First-principles data

Q: What does transition-state theory on r2SCAN+rVV10 give for the reaction [C4H9S]* + Ru(tmm)(CO)3 → [C4H9S]Ru(tmm)(CO)2* + CO (Ru(tmm)(CO)3 = tricarbonyl(trimethylenemethane)ruthenium) at a full inhibitor layer of butanethiol (bound by BuSH + OH* → C4H9S* + H2O; 5.2 per nm²) on a-InGaZnO4 (6.9 OH/nm²) (1.16 nm² surface unit cell, gas-phase pressure of 10 Pa) (remark: not checked against measurements; a higher saddle may lie on the way; from a constrained structure, not a true saddle; one patch of a glass that a learned potential made; the slab has a lower form; with estimated vibrations)?
A: The log10 of the net rate per site in s⁻¹, ignoring competing reactions (150 °C) is -29.8, the log10 of the net rate per site in s⁻¹, ignoring competing reactions (250 °C) is -24.3 and the log10 of the net rate per site in s⁻¹, ignoring competing reactions (350 °C) is -20.5.

Task: estimate the DD-r2SCAN result for a substitutional Os impurity at the Hf site in monoclinic hafnium oxide (total spin moment of 3 μB in the +1 charge state and 2 μB in the 0 charge state) (remark: the host also self-traps holes; such values missed their lab check).
Answer: emission width at 0 K (hole capture at charge 0) 0.52 eV

Q: What does RPBE-D3(0) on r2SCAN+rVV10 geometries give for one NO molecule on free-standing pristine hexagonal bilayer SiO2 (at the transition state for passing through)?
A: The net spin moment is 1 μB.

Q: What does transition-state theory on rev-vdW-DF2//r2SCAN+rVV10 give for tetrakis(dimethylamido)titanium adsorbed on bare Ru(0001) (1.01 nm² cell, gas at 10 Pa) (remark: this method missed its lab check on desorption; crowded by its periodic images)?
A: The log10 of the equilibrium fractional coverage by the intact molecule, ignoring reactions (250 °C) is 0.0.

Q: What does a mean-field microkinetic model on r2SCAN+rVV10//rev-vdW-DF2 (worse than guessing on published processes) give for thermal ALD of Ni2Si on Ni-terminated δ-Ni2Si(100) (axes b < a < c) from Ni(dmap)2, then SiHCl3, then H2 (doses: 10 Pa for 2 s then 100 Pa for 10 s then 100 Pa for 10 s, with 5 s purges, dmap: 1-dimethylamino-2-propoxide) (remark: this model missed its lab check; growth from the precursor alone may be false; the model has no sink for the precursor's carbon, so any that stays limits growth; some by-products' volatility is assumed; self-limited growth; not yet steady)?
A: The net Ni growth per cycle (100 °C) is 0.59 atoms/nm² and the net Si growth per cycle (100 °C) is 0.30 atoms/nm².

Q: What does RPBE//rev-vdW-DF2 give for the reaction Rh(EtCp)(chd)* + O* → Rh(EtCp)* + cyclo[CH(O)CHCH2CH2CHCH]* on Rh(211) (chd: 1,3-cyclohexadiene) (remark: this method puts whole depositions too far uphill)?
A: The reaction energy (each species adsorbed separately) is -0.58 eV.

Q: What does r2SCAN ΔSCF give for substitutional Bi complexed with an interstitial F atom in silicon (Si) (charge 0, atom: Si with 1 F at 1.73 Å, 3 Si at 2.36 Å and 1 Bi at 2.75 Å, 1.7 Å from the defect) (remark: such values missed their lab check; one k-point can split like atoms by about 0.3 eV; the frozen core may make Si's shifts 10 to 20% too large)?
A: The core-level Si 2p binding-energy shift (relative to the perfect crystal) is 0.61 eV, the initial-state part of the Si 2p shift (relative to the perfect crystal) is 0.53 eV and the final-state (screening) part of the Si 2p shift (relative to the perfect crystal) is 0.08 eV.

Task: estimate the r2SCAN + Landauer transport result for the contact between the (110) face of body-centered cubic tungsten and the (0001) face of VSi2 in the C40 structure (lower crystal first, 10:4 ratio of surface cells, max. strain 0.5%, 4° between close-packed directions of adjacent crystals) (remark: this method missed its lab check on sharp joins of pure metals; an idealized interface).
Answer: specific resistance 3.44 fΩ m², mean electron reflection probability (incident from the lower W) 76.4 %, mean electron reflection probability (incident from the upper VSi2) 53.4 % and Landauer conductance per area 0.1887 ×10¹⁵ S/m²

Q: What does RPBE give for the Si adatom on a Mn5Si3-type Ti5Si3(10-10) surface terminated by both Si and Ti atoms (lowest-energy termination, no surface reconstruction) (remark: not checked against measurements; a lower form of the defect may exist)?
A: The effective formation energy (against the bulk, stoichiometric crystal at 300 °C) is 1.88 eV.

Q: What does rev-vdW-DF2 give for the reaction NH2* + O* → NH* + OH* on Mo(321)?
A: The N-H distance in the transition state (breaking bond) is 1.52 Å, the H-O distance in the transition state (forming bond) is 1.11 Å, the magnitude of the transition state's imaginary frequency (rigid slab) is 549 cm-1, the net Bader charge on the adsorbate in the transition state is -1.56 e and the zero-point correction to the forward barrier is -0.14 eV.

Q: What does transition-state theory on r2SCAN+rVV10 give for the reaction Zn(CH3)2(g) + H* → ZnCH3* + CH4(g) (exchange with a surface group; the molecule's C atom bonds to the surface group's H atom, and the rest of the molecule stays on the surface) at a surface P atom on InP(001) 2×2 surface under H coverage (one H per dimer, 1.39 nm² cell) (remark: not checked against measurements)?
A: The log10 of the rate of crossing the barrier in s⁻¹ (from the gas at 1 Torr, per free site, 400 °C) is -1.4, the log10 of the rate of crossing the barrier in s⁻¹ (from the gas at 1 Torr, per free site, 550 °C) is -0.7, the log10 of the rate of crossing the barrier in s⁻¹ (from the gas at 1 Torr, per free site, 700 °C) is -0.2, the log10 of the rate constant of crossing the barrier in s⁻¹ (from the adsorbed state, 400 °C) is 4.9, the log10 of the rate constant of crossing the barrier in s⁻¹ (from the adsorbed state, 550 °C) is 6.3 and the log10 of the rate constant of crossing the barrier in s⁻¹ (from the adsorbed state, 700 °C) is 7.2.

Task: estimate the dielectric-dependent range-separated hybrid r2SCAN result for vanadium on Hf's site beside a vacancy of S in free-standing monolayer 1T-HfS2 (remark: such values missed their lab check).
Answer: transition level above valence band (+2/+1) 0.70 eV, transition level below conduction band (+2/+1) 2.35 eV, transition level relative to the vacuum level (+2/+1) -6.79 eV, transition level above valence band (+1/0) 1.64 eV, transition level below conduction band (+1/0) 1.41 eV and transition level relative to the vacuum level (+1/0) -5.85 eV

Q: What does r2SCAN ΔSCF on r2SCAN+rVV10 geometries give for a C atom (in C3H9Si; bonded to 3 H and Si) of the adsorbed product of the step SiMe3(NMe2) → SiMe3* + NMe2* on adsorbate-free W(110) (adsorption density 0.88 nm⁻²) (remark: its lab check passed, but had no case like this; the product may have lower forms)?
A: The core-level C 1s binding energy (from the Fermi level, calibrated to one measured line) is 283.87 eV.

Task: estimate the rev-vdW-DF2 result for Ti(NH2)(HI)(a) → Ti(NH2)(a) + HI(a), TiN(100), N/Ti termination.
Answer: Ti-I distance in the transition state (breaking bond) 4.02 Å, magnitude of the transition state's imaginary frequency (rigid slab) 39 cm-1, net Bader charge on the adsorbate in the transition state 0.12 e and zero-point correction to the forward barrier 0.01 eV

Task: estimate the HSE06 result for a substitutional C impurity at the Si site complexed with an interstitial H atom in beta-silicon nitride (net spin moment: 1 μB for charge 0, 0 μB for charge -1, metastable defect configuration for charge -1) (remark: one charge is never the lowest (negative U); it has rearranged away from the named sites; such energies were too low in their lab check).
Answer: vertical emission energy if radiative (electron capture at charge 0) 0.59 eV, vertical photoionization energy (electron release from charge -1) 3.24 eV, vertical emission energy if radiative (hole capture at charge -1) 2.53 eV and vertical photoionization energy (hole release from charge 0) 5.18 eV

Q: What does optB88-vdW//rev-vdW-DF2 give for the dissociation of adsorbed SiIN(C(CH3)(NCH(CH3)2))(CH(CH3)2) into adsorbed iPr-amd and adsorbed SiI on Ni/Si-terminated NiSi(111) (iPr-amd: N,N'-diisopropylacetamidinate) (remark: not checked against measurements; the surface itself rearranges)?
A: The reaction energy (each species adsorbed separately) is -0.84 eV.